Compound; Space group; Theory; Remark; Result
Cs3NbSe2Te2; Fmm2; optB88-vdW; doubtful: it includes the strain energy of another functional's geometry; formation energy per atom -1.09 eV/atom
Lu3Sc3P2As3Sb; Cm; rev-vdW-DF2; -; DOS near E_F (about ±0.4 eV) 0.150 states/eV per atom